{"compound": "Li-La-Bi compound Li4LaBi3", "space_group": "P4/mmm", "system": "element: Bi", "method": "PBE", "Vzz(Bi) [10²¹ V/m²]": 71.75, "EFG asymmetry parameter η at Bi": 0.00, "CQ(²⁰⁹Bi) [MHz]": 732.11, "highest ²⁰⁹Bi NQR frequency [MHz]": 122.02}
{"compound": "Cs-Au-Bi compound Cs2AuBi", "space_group": "Cmcm", "system": "element: Bi", "method": "r2SCAN+rVV10 with spin-orbit coupling", "Vzz(Bi) [10²¹ V/m²]": -41.86, "EFG asymmetry parameter η at Bi": 0.05, "CQ(²⁰⁹Bi) [MHz]": 427.1, "highest ²⁰⁹Bi NQR frequency [MHz]": 71.2}